Calculated properties

When CdMnSnCl6 (P-31c) is calculated with r2SCAN+U+rVV10, the Vzz at the Sn nucleus is -0.015 ×10²¹ V/m², the asymmetry parameter η of the Sn EFG tensor is 0.00, the Vzz at the Cl nucleus is -9.16 ×10²¹ V/m², the asymmetry parameter η of the Cl EFG tensor is 0.53, the unsigned quadrupole coupling constant (QCC) of Cl is 18.1 MHz and the highest ν_NQR(Cl) is 9.47 MHz.